DFT results

| Crystal | Symmetry | Case | Theory | Result |
|---|---|---|---|---|
| Al3ZnAg4Ca2 | P-4m2, no. 115 | - | r²SCAN | electronic DOS in a window of about ±0.4 eV centered on the Fermi energy 0.449 states/eV per atom |
| HfZrGa2 | Cc | - | HSE06 | electronic DOS in a window of about ±0.4 eV centered on the Fermi energy 0.421 states/eV per atom |
| VMo3S6Se2 | P-6m2, no. 187 | Sb_S (site 2 of 3), substitution level 1/18 | rVV10 | electronic DOS in a window of about ±0.4 eV centered on the Fermi energy 0.281 states/eV per atom; spin polarization ratio near the Fermi energy -0.70 %; total magnetic moment per cell 2.779 μ_B; maximum spin magnetic moment on a single atom 0.883 μ_B |
| AlAg4Mg3 | R-3m, no. 166 | Zn_Al, substitution level 1/4 | HSE06 | electronic DOS in a window of about ±0.4 eV centered on the Fermi energy 0.237 states/eV per atom |
| YMg6Ca | P-6m2, no. 187 | - | HSE06 | electronic DOS in a window of about ±0.4 eV centered on the Fermi energy 0.567 states/eV per atom |
| ordered Ta0.375Nb0.625 | P4/mmm, no. 123 | neutral Va_Nb (site 2 of 3), 32-atom supercell | PBEsol | electronic DOS in a window of about ±0.4 eV centered on the Fermi energy 1.329 states/eV per atom |
| Pt3Hf5 | P63/mcm, no. 193 | neutral Hf_Pt, 32-atom supercell | r2SCAN+rVV10 | electronic DOS in a window of about ±0.4 eV centered on the Fermi energy 0.781 states/eV per atom |
| GaAl2Fe6B6 | C2/m, no. 12 | - | r²SCAN | electronic DOS in a window of about ±0.4 eV centered on the Fermi energy 0.213 states/eV per atom; spin polarization ratio near the Fermi energy 16.16 %; maximum spin magnetic moment on a single atom 1.625 μ_B; mixing enthalpy with respect to Cmmm Fe2AlB2 and Cmmm Fe2GaB2 -1.269 meV/atom |